Computed values

With HSE06 hybrid DFT, we obtain for the (Sc_Hf + W_Hf) complex in m-hafnium oxide (charge -1, spin 1, about C1 symmetry, nucleus: W with 7 O at 1.99 to 2.21 Å, part of the defect and with the most spin) (remark: transition-metal guests' couplings missed their lab check; much of the isotropic part may be the PAW potential's error; the PAW potential made test molecules' isotropic parts too large; the orbital term is left out, and may be large; the isotropic part lacks core polarization; in a test radical the isotropic part was over 25% off the all-electron value) a principal ¹⁸³W hyperfine coupling constant (smallest in magnitude) of -157 MHz, a ¹⁸³W A-tensor principal component with the second-largest absolute value of -178 MHz and an A(¹⁸³W) principal value (largest in magnitude) of -198 MHz.